formula & case & method & remark & O 1s XPS peak position on a binding-energy scale zeroed at the adsorbate-free surface's vacuum level and calibrated with one measured line [eV] & XPS chemical shift of O 1s from the substrate component [eV] & O 1s XPS shift due to initial-state effects, measured from the substrate's own peak [eV] & O 1s core-level shift from the substrate line (final-state part only) [eV] \\
\hline
amorphous SiO$_{2}$ surface at a coverage of 4.1 OH per nm² & surface O atom (bonded to Si, and to Si of the adsorbate; 0.3 Å below the adsorbate-free surface's top heavy atom; one of 2 alike) beside the adsorbed product of the step O-H* + O-Si(nPr)(OMe)2* → (O)2Si(nPr)(OMe)* + MeOH (earlier: Si(nPr)(OMe)3 binds at O-H and loses OMe as MeOH), surface concentration Γ = 0.69 nm⁻² & r²SCAN ΔSCF on r²SCAN+rVV10 geometries & its lab check passed, but had no case like this; one small patch, and a learned potential made the glass; the surface is metastable, as it has a lower form; the product may have lower forms & 538.18 & -0.02 & -0.09 & 0.07 \\
amorphous HfO$_{2}$ surface at a coverage of 6.7 OH per nm² & O atom (bonded to C, and to 2 Hf of the surface) of intact adsorbed acetone, surface concentration Γ = 0.84 nm⁻² & r²SCAN ΔSCF on r²SCAN+rVV10 geometries & its lab check passed, but had no case like this; one small patch, and a learned potential made the glass; a bond of the surface opens & 535.80 & 1.45 & 0.80 & 0.65 \\